DFT results

With DFT-r2SCAN, we obtain for an In atom (neighbours O at 2.01, 2.10, 2.11 and 2.21 Å; H at 1.75 Å; nearest metal In at 3.16 Å; 1.75 Å from the defect) at an O vacancy holding two H (charge 0; as two H on metals; the missing O was bonded to 3 In and 1 Ga; nearest metals In at 2.1 Å, Ga at 2.2 Å, In at 2.4 Å, In at 2.4 Å and Ga at 3.7 Å) in amorphous oxide with a metal composition of In:Ga:Zn = 3:2:1 (remark: not checked against measurements; a learned potential made the glass; with the core hole its sign may differ) an initial-state In 1s binding-energy shift (relative to its element's mean in the defect-free film) of -0.60 eV and an initial-state In 1s binding-energy shift (relative to the same atom without the defect) of 0.08 eV.
Calculations on an In atom (bonded to 6 O; 3.29 Å from the defect) at interstitial H (charge -1; as a hydroxyl; nearest metals In at 2.4 Å, In at 2.7 Å, In at 2.7 Å, In at 3.0 Å and Ga at 3.2 Å) in amorphous oxide with a metal composition of In:Ga:Zn = 3:1:1 with DFT-r2SCAN (remark: not checked against measurements; a learned potential made the glass; the structure isn't a minimum in HSE06; it may ionize in a larger cell; metals trap two of the electrons, and in HSE06 such forms are almost never as stable as charge +1; without the cell's charged background, about 0.2 eV higher per unit of positive charge; with the core hole its sign may differ) yield an initial-state In 1s binding-energy shift (relative to its element's mean in the defect-free film) of -0.07 eV and an initial-state In 1s binding-energy shift (relative to the same atom without the defect) of -0.17 eV.
Calculations on an In atom (bonded to 6 O; 3.70 Å from the defect) at an O vacancy holding one H (charge +1; as H on metal; the missing O was bonded to 3 In and 1 Ga; nearest metals In at 2.1 Å, Ga at 2.2 Å, In at 2.2 Å, In at 2.5 Å and In at 3.4 Å) in amorphous indium-gallium oxide (3:1 In:Ga) with DFT-r2SCAN (remark: not checked against measurements; a learned potential made the glass; without the cell's charged background, about 0.2 eV higher per unit of positive charge; with the core hole its sign may differ) yield an initial-state In 1s binding-energy shift (relative to its element's mean in the defect-free film) of 0.25 eV and an initial-state In 1s binding-energy shift (relative to the same atom without the defect) of 0.22 eV.
With DFT-r2SCAN, we obtain for an In atom (bonded to 6 O; 3.96 Å from the defect) at two interstitial H from a split H2 (charge 0; as one H on metal and a hydroxyl; the metals nearest to either H are Zn at 1.6 Å, In at 2.7 Å, In at 2.8 Å, Zn at 2.8 Å and In at 3.1 Å) in amorphous oxide with a metal composition of In:Ga:Zn = 2:1:2 (remark: not checked against measurements; a learned potential made the glass; with the core hole its sign may differ) an initial-state In 1s binding-energy shift (relative to its element's mean in the defect-free film) of 0.22 eV and an initial-state In 1s binding-energy shift (relative to the same atom without the defect) of -0.07 eV.
With DFT-r2SCAN, we obtain for an In atom (bonded to 6 O; 3.34 Å from the defect) at an O vacancy holding two H (charge +2; as one H on metal and a hydroxyl; the missing O was bonded to 1 In and 2 Ga; nearest metals Ga at 1.8 Å, Ga at 2.0 Å, In at 2.6 Å, In at 3.3 Å and In at 3.3 Å) in amorphous In-Ga oxide (In:Ga = 2:1) (remark: not checked against measurements; a learned potential made the glass; includes a lasting rearrangement of the glass; without the cell's charged background, about 0.2 eV higher per unit of positive charge; with the core hole its sign may differ) an initial-state In 1s binding-energy shift (relative to its element's mean in the defect-free film) of 0.29 eV and an initial-state In 1s binding-energy shift (relative to the same atom without the defect) of 0.12 eV.
Calculations on an In atom (bonded to 5 O; 3.27 Å from the defect) at an O vacancy with one H 2.8 Å away (charge -1; as H on metal; the missing O was bonded to 3 In; the metals nearest to the vacant site are In at 1.4 Å, Zn at 2.0 Å, Zn at 2.4 Å, In at 2.5 Å and Zn at 3.2 Å) in amorphous indium-zinc oxide (2:1 In:Zn) with DFT-r2SCAN (remark: not checked against measurements; a learned potential made the glass; the structure isn't a minimum in HSE06; it may ionize in a larger cell; metals trap two of the electrons, and in HSE06 such forms are almost never as stable as charge +1; without the cell's charged background, about 0.2 eV higher per unit of positive charge; with the core hole its sign may differ) yield an initial-state In 1s binding-energy shift (relative to its element's mean in the defect-free film) of 0.34 eV and an initial-state In 1s binding-energy shift (relative to the same atom without the defect) of -0.07 eV.
With DFT-r2SCAN, we obtain for an In atom (bonded to 6 O; 3.90 Å from the defect) at interstitial H (charge -1; as H on metal; nearest metals Zn at 1.6 Å, Zn at 1.7 Å, Ga at 3.0 Å, Ga at 3.1 Å and Zn at 3.6 Å) in amorphous oxide with a metal composition of In:Ga:Zn = 1:1:4 (remark: not checked against measurements; a learned potential made the glass; usually not the lowest form at this charge; without the cell's charged background, about 0.2 eV higher per unit of positive charge; with the core hole its sign may differ) an initial-state In 1s binding-energy shift (relative to its element's mean in the defect-free film) of 0.40 eV and an initial-state In 1s binding-energy shift (relative to the same atom without the defect) of 0.05 eV.
Calculations on an In atom (with a share of the trapped electrons; neighbours O at 2.15, 2.18, 2.22 and 2.24 Å; nearest metal Zn at 2.84 Å; 1.71 Å from the defect) at an O vacancy (charge 0; the missing O was bonded to 1 In, 1 Ga and 2 Zn; nearest metals Zn at 1.7 Å, In at 1.7 Å, Zn at 1.8 Å, Ga at 2.4 Å and Ga at 3.6 Å) in amorphous oxide with a metal composition of In:Ga:Zn = 1:4:1 with DFT-r2SCAN (remark: not checked against measurements; a learned potential made the glass; with the core hole its sign may differ) yield an initial-state In 1s binding-energy shift (relative to its element's mean in the defect-free film) of 0.32 eV and an initial-state In 1s binding-energy shift (relative to the same atom without the defect) of 0.18 eV.
With DFT-r2SCAN, we obtain for an In atom (bonded to 5 O; 2.59 Å from the defect) at an O vacancy holding one H (charge +1; as H on metal; the missing O was bonded to 1 In and 2 Ga; nearest metals Ga at 1.7 Å, Ga at 1.8 Å, In at 2.6 Å, Ga at 3.3 Å and In at 3.7 Å) in amorphous indium-gallium oxide (1:5 In:Ga) (remark: not checked against measurements; a learned potential made the glass; without the cell's charged background, about 0.2 eV higher per unit of positive charge; with the core hole its sign may differ) an initial-state In 1s binding-energy shift (relative to its element's mean in the defect-free film) of 0.59 eV and an initial-state In 1s binding-energy shift (relative to the same atom without the defect) of 0.36 eV.
With DFT-r2SCAN, we obtain for an In atom (bonded to 6 O; 3.51 Å from the defect) at an O vacancy (charge +2; the missing O was bonded to 3 In; nearest metals In at 2.7 Å, In at 2.7 Å, Ga at 2.8 Å, In at 2.9 Å and In at 3.2 Å) in amorphous indium-gallium oxide (1:1 In:Ga) (remark: not checked against measurements; a learned potential made the glass; without the cell's charged background, about 0.2 eV higher per unit of positive charge; with the core hole its sign may differ) an initial-state In 1s binding-energy shift (relative to its element's mean in the defect-free film) of 0.47 eV and an initial-state In 1s binding-energy shift (relative to the same atom without the defect) of 0.20 eV.
With DFT-r2SCAN, we obtain for an In atom (bonded to 5 O and 1 H; to 5 O without the defect; 2.00 Å from the defect) at an O vacancy with one H 2.1 Å away (charge -1; as H on metal; the missing O was bonded to 2 In and 2 Zn; the metals nearest to the vacant site are In at 1.4 Å, Zn at 2.2 Å, Zn at 2.6 Å, Zn at 2.7 Å and In at 2.7 Å) in amorphous oxide with a metal composition of In:Ga:Zn = 5:1:6 (remark: not checked against measurements; a learned potential made the glass; the structure isn't a minimum in HSE06; it may ionize in a larger cell; metals trap two of the electrons, and in HSE06 such forms are almost never as stable as charge +1; without the cell's charged background, about 0.2 eV higher per unit of positive charge; with the core hole its sign may differ) an initial-state In 1s binding-energy shift (relative to its element's mean in the defect-free film) of -0.25 eV and an initial-state In 1s binding-energy shift (relative to the same atom without the defect) of -0.22 eV.
Calculations on an In atom (bonded to 6 O; 2.91 Å from the defect) at an O vacancy holding one H (charge +1; as H on metal; the missing O was bonded to 1 In and 2 Ga; nearest metals Ga at 1.6 Å, Ga at 2.8 Å, In at 2.8 Å, In at 2.9 Å and Zn at 3.2 Å) in amorphous oxide with a metal composition of In:Ga:Zn = 1:2:1 with DFT-r2SCAN (remark: not checked against measurements; a learned potential made the glass; without the cell's charged background, about 0.2 eV higher per unit of positive charge; with the core hole its sign may differ) yield an initial-state In 1s binding-energy shift (relative to its element's mean in the defect-free film) of -0.18 eV and an initial-state In 1s binding-energy shift (relative to the same atom without the defect) of 0.13 eV.
Calculations on an In atom (bonded to 5 O; 3.27 Å from the defect) at an O vacancy with one H 2.7 Å away (charge -1; as H on metal; the missing O was bonded to 1 In and 3 Zn; the metals nearest to the vacant site are In at 1.4 Å, Zn at 2.2 Å, Zn at 2.4 Å, Zn at 3.0 Å and In at 3.2 Å) in InGaZnO<sub>4</sub> in the amorphous state with DFT-r2SCAN (remark: not checked against measurements; a learned potential made the glass; metals trap two of the electrons, and in HSE06 such forms are almost never as stable as charge +1; includes a lasting rearrangement of the glass; without the cell's charged background, about 0.2 eV higher per unit of positive charge; with the core hole its sign may differ) yield an initial-state In 1s binding-energy shift (relative to its element's mean in the defect-free film) of 0.30 eV and an initial-state In 1s binding-energy shift (relative to the same atom without the defect) of -0.03 eV.
With DFT-r2SCAN, we obtain for an In atom (bonded to 6 O; 3.97 Å from the defect) at interstitial H (charge -1; as a hydroxyl; nearest metals Zn at 2.3 Å, Zn at 2.4 Å, Ga at 2.5 Å, Ga at 2.6 Å and Zn at 2.7 Å) in amorphous oxide with a metal composition of In:Ga:Zn = 2:3:1 (remark: not checked against measurements; a learned potential made the glass; metals trap two of the electrons, and in HSE06 such forms are almost never as stable as charge +1; without the cell's charged background, about 0.2 eV higher per unit of positive charge; with the core hole its sign may differ) an initial-state In 1s binding-energy shift (relative to its element's mean in the defect-free film) of 0.01 eV and an initial-state In 1s binding-energy shift (relative to the same atom without the defect) of 0.11 eV.
Calculations on an In atom (bonded to 6 O; 2.68 Å from the defect) at interstitial H (charge +1; as a hydroxyl; nearest metals In at 2.5 Å, In at 2.6 Å, In at 2.6 Å, In at 2.7 Å and Ga at 2.8 Å) in amorphous In-Ga-Zn oxide (In:Ga:Zn = 4:1:1) with DFT-r2SCAN (remark: not checked against measurements; a learned potential made the glass; without the cell's charged background, about 0.2 eV higher per unit of positive charge; with the core hole its sign may differ) yield an initial-state In 1s binding-energy shift (relative to its element's mean in the defect-free film) of -0.06 eV and an initial-state In 1s binding-energy shift (relative to the same atom without the defect) of 0.09 eV.
With DFT-r2SCAN, we obtain for an In atom (bonded to 6 O; 3.72 Å from the defect) at interstitial H (charge -1; as a hydroxyl; nearest metals Zn at 2.5 Å, Zn at 2.6 Å, Zn at 2.6 Å, Ga at 2.7 Å and In at 2.7 Å) in amorphous oxide with a metal composition of In:Ga:Zn = 2:1:3 (remark: not checked against measurements; a learned potential made the glass; it may ionize in a larger cell; metals trap two of the electrons, and in HSE06 such forms are almost never as stable as charge +1; without the cell's charged background, about 0.2 eV higher per unit of positive charge; with the core hole its sign may differ) an initial-state In 1s binding-energy shift (relative to its element's mean in the defect-free film) of 0.41 eV and an initial-state In 1s binding-energy shift (relative to the same atom without the defect) of 0.11 eV.
With DFT-r2SCAN, we obtain for an In atom (bonded to 5 O; 3.41 Å from the defect) at interstitial H (charge -1; as a hydroxyl; nearest metals Zn at 2.2 Å, In at 2.3 Å, In at 2.6 Å, In at 2.8 Å and In at 3.4 Å) in amorphous indium-zinc oxide (5:1 In:Zn) (remark: not checked against measurements; a learned potential made the glass; it may ionize in a larger cell; metals trap two of the electrons, and in HSE06 such forms are almost never as stable as charge +1; without the cell's charged background, about 0.2 eV higher per unit of positive charge; with the core hole its sign may differ) an initial-state In 1s binding-energy shift (relative to its element's mean in the defect-free film) of 0.06 eV and an initial-state In 1s binding-energy shift (relative to the same atom without the defect) of -0.03 eV.
Calculations on an In atom (bonded to 5 O; to 6 O without the defect; 3.89 Å from the defect) at interstitial H (charge -1; as a hydroxyl; nearest metals In at 2.5 Å, In at 2.6 Å, In at 2.6 Å, In at 2.7 Å and In at 3.0 Å) in In<sub>2</sub>O<sub>3</sub> in the amorphous state with DFT-r2SCAN (remark: not checked against measurements; a learned potential made the glass; it may ionize in a larger cell; metals trap two of the electrons, and in HSE06 such forms are almost never as stable as charge +1; includes a lasting rearrangement of the glass; without the cell's charged background, about 0.2 eV higher per unit of positive charge; with the core hole its sign may differ) yield an initial-state In 1s binding-energy shift (relative to its element's mean in the defect-free film) of -0.07 eV and an initial-state In 1s binding-energy shift (relative to the same atom without the defect) of 0.00 eV.
Calculations on an In atom (with a share of the trapped electrons; neighbours O at 2.12, 2.23, 2.33, 2.47 and 2.53 Å; nearest metal In at 3.02 Å; 4.18 Å from the defect) at interstitial H (charge -1; as a hydroxyl; nearest metals Zn at 2.4 Å, Zn at 2.5 Å, Ga at 2.9 Å, Ga at 3.2 Å and In at 3.3 Å) in amorphous In-Ga-Zn oxide (In:Ga:Zn = 3:1:2) with DFT-r2SCAN (remark: not checked against measurements; a learned potential made the glass; it may ionize in a larger cell; metals trap two of the electrons, and in HSE06 such forms are almost never as stable as charge +1; includes a lasting rearrangement of the glass; without the cell's charged background, about 0.2 eV higher per unit of positive charge; with the core hole its sign may differ) yield an initial-state In 1s binding-energy shift (relative to its element's mean in the defect-free film) of -0.02 eV and an initial-state In 1s binding-energy shift (relative to the same atom without the defect) of -0.03 eV.
Calculations on an In atom (bonded to 6 O; 3.48 Å from the defect) at an O vacancy (charge +2; the missing O was bonded to 2 In and 2 Zn; nearest metals Zn at 2.4 Å, In at 2.6 Å, Zn at 2.6 Å, In at 2.7 Å and In at 3.3 Å) in amorphous In-Ga-Zn oxide (In:Ga:Zn = 5:1:3) with DFT-r2SCAN (remark: not checked against measurements; a learned potential made the glass; includes a lasting rearrangement of the glass; without the cell's charged background, about 0.2 eV higher per unit of positive charge; with the core hole its sign may differ) yield an initial-state In 1s binding-energy shift (relative to its element's mean in the defect-free film) of -0.27 eV and an initial-state In 1s binding-energy shift (relative to the same atom without the defect) of -0.03 eV.
Calculations on an In atom (bonded to 5 O; 3.04 Å from the defect) at interstitial H (charge -1; as a hydroxyl; nearest metals Ga at 2.4 Å, Ga at 2.6 Å, In at 2.6 Å, Ga at 2.7 Å and In at 3.0 Å) in amorphous indium-gallium oxide (1:2 In:Ga) with DFT-r2SCAN (remark: not checked against measurements; a learned potential made the glass; metals trap two of the electrons, and in HSE06 such forms are almost never as stable as charge +1; without the cell's charged background, about 0.2 eV higher per unit of positive charge; with the core hole its sign may differ) yield an initial-state In 1s binding-energy shift (relative to its element's mean in the defect-free film) of 0.27 eV and an initial-state In 1s binding-energy shift (relative to the same atom without the defect) of 0.21 eV.
Calculations on an In atom (bonded to 5 O; 3.41 Å from the defect) at interstitial H (charge -1; as a hydroxyl; nearest metals Zn at 2.5 Å, Zn at 2.6 Å, Zn at 2.7 Å, Zn at 2.7 Å and Zn at 2.8 Å) in amorphous indium-zinc oxide (1:3 In:Zn) with DFT-r2SCAN (remark: not checked against measurements; a learned potential made the glass; it may ionize in a larger cell; metals trap two of the electrons, and in HSE06 such forms are almost never as stable as charge +1; includes a lasting rearrangement of the glass; without the cell's charged background, about 0.2 eV higher per unit of positive charge; with the core hole its sign may differ) yield an initial-state In 1s binding-energy shift (relative to its element's mean in the defect-free film) of -0.38 eV and an initial-state In 1s binding-energy shift (relative to the same atom without the defect) of -0.04 eV.